## free-standing (100) slab of nonpolar orthorhombic (Pbcn) HfO<sub>2</sub> with 6 cation layers, Miller indices refer to a 4.9 × 5.7 × 5.2 Å cell, 1 O per 30 Å² cell on each surface replaced by 2 F each
r2SCAN+rVV10 results
remark: the same calculation in HSE06 missed its lab check; the k-mesh can miss a band edge
ionisation energy from the bulk band edge (mean of both faces): 8.86 eV